DFT results

Crystal; Case; Functional; Remark; N 1s core-electron binding energy shift ΔCEBE relative to N with 2 C and Ti as bonded neighbours in Ti(NMe2)4 vapour [eV]
surface-hydroxylated bixbyite-structured Y2O3(111) bearing 3.1 bridge-bonded OH per nm²; "N atom (in C6H18N3Ti; bonded to 2 C and Ti, and to Y of the surface; one of 2 alike) of the adsorbed product of the step O-H* + Ti(NMe2)4 → O-Ti(NMe2)3* + HNMe2, θ = 0.52 nm⁻²"; PBEsol ΔSCF on r²SCAN+rVV10 geometries; "not checked against measurements; the product may have lower forms"; -0.61